DFT results

GaMe3 adsorbed on fluorinated monoclinic ZrO2(001), with 7.5 bridging F per nm² (coverage 0.93 per nm², intact) was studied in r2SCAN+rVV10, where its minimum C-Zr distance between adsorbate C and surface Zr equals 2.60 Å, its minimum Ga-O distance between adsorbate Ga and surface O equals 2.04 Å and its largest Ga-C bond length change upon adsorption equals 0.125 Å.